cubic W (Pm-3n), vacancy-trapped sulfur, ground-state W site, vacancies at equilibrium, 1 bar H2S + 1 bar H2, ignoring compound formation by RPBE on rescaled r²SCAN geometries (remark: not checked against measurements) → log10 of the solubility in S atoms per host atom (100 °C) -34.5, log10 of the solubility in S atoms per host atom (400 °C) -20.0, log10 of the solubility in S atoms per host atom (800 °C) -13.1
cubic NZr (Fm-3m), S(i) defect, S_N plus the kicked-out N atom, p_S2 = 1 bar, competing compounds not considered by RPBE on rescaled r²SCAN geometries (remark: not checked against measurements; the lowest interstitial has a host atom off its site, which may take a high barrier to reach; in the undisturbed crystal it would dissolve less, bind to vacancies much more strongly and perhaps move faster; the small cell strains the interstitial, raising its energy) → log10 of the solubility in S atoms per host atom (100 °C) -67.2, log10 of the solubility in S atoms per host atom (400 °C) -39.1, log10 of the solubility in S atoms per host atom (800 °C) -26.1